chromium aluminum arsenide Cr2AlAs (P21, no. 4) | DFT-PBEsol | density of states N(E) averaged over approximately EF ± 0.2 eV: 0.918 states/eV per atom | spin polarisation of the electronic states near the Fermi level: 16.22 % | highest spin magnetic moment among all atomic sites: 1.172 Bohr magnetons
GaAl5Sb6 (P3m1), Si substituting for Al (site 1 of 5), 1 in 15 | SCAN (remark: doubtful: it includes the strain energy of another functional's geometry) | substitution energy: 1.7 eV
Ge5Si (Imm2, no. 44), (010) surface plane, 12.1 Å film, hydrogen-capped | PET-MAD-S 1.6 (machine-learned potential) | excess energy per unit surface area vs. the bulk and free H2 molecules: 0.441 J m-2
Ga2PSb (P3m1, no. 156), (11-20) surface plane, 6.1 Å film | DFT-PBE (remark: doubtful: it includes the strain energy of another functional's geometry) | surface energy σ: 0.4 J m-2